optB86b-vdW on r2SCAN geometries gives tungsten diffusion via vacancies in ditantalum carbide (#164) (occupying the Ta lattice site, associated with a missing Ta atom) (remark: the same calculation in r2SCAN missed its lab check) an activation energy of diffusion at a fixed vacancy concentration of 3.56 eV.